Compound	Space group	Case	Theory	Remark	Surface energy γ [J/m2]
ZnGaAsS	R3m	(11-20)-oriented surface, 9.8 Å slab	HSE06	-	0.54
TaNiB	Cmcm	(001)-oriented surface, 9.1 Å slab	r2SCAN+rVV10	doubtful: it includes the strain energy of another functional's geometry	3.59
Y<sub>2</sub>PTe	P6<sub>3</sub>/mmc	(11-20)-oriented surface, 4.1 Å slab	PET-OMat-S (machine-learned potential)	-	0.86
CaSn2Te3	P-3m1	(11-20) surface, 4.5 Å film	HSE06	-	0.20